Calculated properties

When Ca2CeCl8 in C2/m, #12 is calculated with r2SCAN+rVV10, the E_f is -2.51 eV per atom.
We ran r2SCAN on KYHP3O10 in P-1, #2 and found that its principal component of the electric field gradient at the potassium site is -2.20 ×10²¹ V/m², its asymmetry parameter of the electric field gradient at K is 0.75, its K NQCC (absolute value) is 3.20 MHz, its highest K NQR frequency is 1.74 MHz, its principal component of the electric field gradient at the yttrium site is -3.00 ×10²¹ V/m² and its asymmetry parameter of the electric field gradient at Y is 0.84.